Calculated properties

CsCu3S3 (Cmcm) | r²SCAN | calculated density 4.31 g cm⁻³ | energy above the convex hull of competing phases 69 meV per atom | cohesion energy 3.57 eV/atom | total density of states (TDOS) at E<sub>F</sub> 0.75 per eV per atom
CuGd<sub>4</sub>LiO<sub>8</sub> (Cmmm) | r²SCAN | calculated density 7.75 g cm⁻³ | energy above the convex hull of competing phases 11 meV per atom | cohesion energy 6.18 eV/atom
NaInCl3 (R3) | r²SCAN | calculated density 2.96 g cm⁻³ | energy above the convex hull of competing phases 27 meV per atom | cohesion energy 3.04 eV/atom
AlO<sub>6</sub>Sc<sub>3</sub> (R-3) | r²SCAN | calculated density 3.90 g cm⁻³ | energy above the convex hull of competing phases -1 meV per atom | cohesion energy 6.99 eV/atom
SrYSi4N7 (P63mc) | r²SCAN | calculated density 4.18 g cm⁻³ | energy above the convex hull of competing phases -2 meV per atom | cohesion energy 5.93 eV/atom
La<sub>2</sub>Te (Pnma) | r2SCAN+rVV10 | calculated density 6.58 g cm⁻³ | energy above the convex hull of competing phases 52 meV per atom | cohesion energy 4.84 eV/atom | total density of states (TDOS) at E<sub>F</sub> 0.65 per eV per atom
B<sub>8</sub>La<sub>2</sub>O<sub>15</sub> (P2/c) | r²SCAN | calculated density 4.62 g cm⁻³ | energy above the convex hull of competing phases 10 meV per atom | cohesion energy 6.90 eV/atom
MnNiO<sub>6</sub>Tb<sub>2</sub> (P2<sub>1</sub>/c) | r2SCAN+U | calculated density 8.03 g cm⁻³ | energy above the convex hull of competing phases -49 meV per atom
FeGe<sub>2</sub>Mn<sub>3</sub> (Ibam) | r²SCAN | calculated density 6.95 g cm⁻³ | energy above the convex hull of competing phases 8 meV per atom | cohesion energy 3.85 eV/atom | total density of states (TDOS) at E<sub>F</sub> 0.70 per eV per atom
GeSSe (I2<sub>1</sub>2<sub>1</sub>2<sub>1</sub>) | r²SCAN | calculated density 3.87 g cm⁻³ | energy above the convex hull of competing phases 10 meV per atom | cohesion energy 3.47 eV/atom; vs experiment: GeSSe (β): density = 3.6 g/cm³ (after shock compression)
Mg3V2O8 (Cmce) | r²SCAN | calculated density 3.53 g cm⁻³ | energy above the convex hull of competing phases -27 meV per atom | cohesion energy 5.69 eV/atom; vs experiment: density = 3.473 g/cm³ (orthorhombic, calculated from X-ray cell)
MnSe<sub>6</sub>Ti<sub>3</sub> (R-3) | r²SCAN | calculated density 5.28 g cm⁻³ | energy above the convex hull of competing phases 1 meV per atom | cohesion energy 4.51 eV/atom
ScAg2 (I4/mmm) | r²SCAN | calculated density 7.78 g cm⁻³ | energy above the convex hull of competing phases -55 meV per atom | cohesion energy 3.55 eV/atom | total density of states (TDOS) at E<sub>F</sub> 0.37 per eV per atom
AlHf<sub>2</sub>Mn<sub>8</sub>Nb (P3m1) | r²SCAN | calculated density 8.49 g cm⁻³ | energy above the convex hull of competing phases 35 meV per atom | cohesion energy 4.19 eV/atom | total density of states (TDOS) at E<sub>F</sub> 0.73 per eV per atom
ordered Sr<sub>0.75</sub>Ca<sub>0.25</sub>TiO<sub>3</sub> (Pm) | HSE06 | calculated density 4.87 g cm⁻³ | energy above the convex hull of competing phases 9 meV per atom
C<sub>2</sub>GaTi<sub>3</sub> MAX phase | r²SCAN | calculated density 5.26 g cm⁻³ | energy above the convex hull of competing phases -9 meV per atom | cohesion energy 6.27 eV/atom | total density of states (TDOS) at E<sub>F</sub> 0.28 per eV per atom